DFT results

compound  symmetry  case  theory  remark  electron effective mass [m₀]
InGaS3  Cmc21  sheet, 1 layer  rev-vdW-DF2  -  0.31
monoclinic InGa3Se3S  Pm, monoclinic  two-dimensional crystal, 1 monolayer  r²SCAN+D3(BJ)  -  0.22
monoclinic Mg2CdZnS4  Cm, monoclinic  -  EV93  -  0.26
monoclinic Cr2Ag2SbS6  C2/m, monoclinic  -  DFT-LDA  doubtful: the gap is so narrow that the bands may be inverted  0.37
orthorhombic Cs2CaCl2IBr  Cmcm, orthorhombic  -  AM05  -  0.36
monoclinic Al5P4Sb  Cm, monoclinic  -  r2SCAN meta-GGA  doubtful  0.33
monoclinic InAl4AsSb3P  Cm, monoclinic  -  r²SCAN+D3(BJ)  -  0.39
monoclinic K2AgAuS2  C2/m, monoclinic  -  optB86b-vdW  -  0.46